Simulation summary

| compound | space group | case | functional | remark | me* [m₀] |
|---|---|---|---|---|---|
| CaIn₂PbCl₆ | R3 | - | DFT-HSE06 | - | 1.25 |
| Tl₂CdSiS₄ | I4̄2m | - | GLLB-SC | - | 0.43 |
| CsScCdCl₆ | P312 | - | DFT-HSE06 | doubtful | 1.31 |
| Ba₃SSe₂ | Immm | [001]–[100] shear strain: +3% | DFT-HSE06 | doubtful | 0.42 |